Q: What does rev-vdW-DF2 give for the band of the Si-O stretch of OH bonded to Hf and Si (mixed with the motion of the slab's own bonds; one mode per cell) at the reacting site before the step Hf-O-H* + HfCl4 → Hf-O-HfCl3* + HCl (earlier: HfCl4 binds at O-H and loses Cl as HCl, then H2O replaces the grafted group's Cl with OH, releasing HCl (three times)) on hydroxylated α-cristobalite SiO₂(101) (single silanols, 4.9 OH/nm²) (computational cell 1.6 nm² in area) (remark: not checked against measurements)?
A: The IR intensity per cell with the field normal to the surface is 15 km/mol.

Task: estimate the r2SCAN+rVV10 result for the band of the bend of OH bonded to Hf (one mode per cell) at the reacting site before the step O-H* + MoO2Cl2 → O-MoO2Cl* + HCl on hydroxylated monoclinic HfO2(-111), with 2.3 terminal OH and 2.3 bridging OH per nm² (1.3 nm² cell) (remark: not checked against measurements).
Answer: IR intensity per cell with the field normal to the surface 23 km/mol

Task: estimate the r2SCAN+rVV10 result for the band of the rock of CH3 bonded to Si (the 2nd highest in wavenumber of 3 such; 2 modes per cell) at the reacting site after the step N-H* + SiMe3(NMe2) → N-SiMe3* + HNMe2 on (NH₂ + H)/Si(100)-(2×1) with one pair on every dimer and all pairs oriented alike along the row (computational cell 1.2 nm² in area) (remark: not checked against measurements; this method's intensities are noisy on Si and Ge, and weak ones by twofold or more; the product may have lower forms).
Answer: IR intensity per cell with the field normal to the surface 6.3 km/mol

Task: estimate the DFT-PBEsol result for the band of the symmetric C-H stretch of CH3 bonded to Si (2 modes per cell) at the reacting site after the step N-H* + SiMe3(NMe2) → N-SiMe2(NMe2)* + CH4 on β-phase Si₃N₄ (0001) surface with areal densities of 6.0 NH₂/nm² and 6.0 NH/nm² (computational cell 1.5 nm² in area) (remark: not checked against measurements; the product may have lower forms).
Answer: IR intensity per cell with the field normal to the surface 5.0 km/mol

Task: estimate the DFT-PBEsol result for the band of the symmetric Hf-Cl stretch of Cl bonded to Hf (one mode per cell) at the reacting site after the step Ge-H* + HfCl4 → Ge-HfCl3* + HCl on Ge(100)-(2×1), with one H on each dimer atom (1.3 nm² cell) (remark: not checked against measurements; the product may have lower forms).
Answer: IR intensity per cell with the field normal to the surface 14 km/mol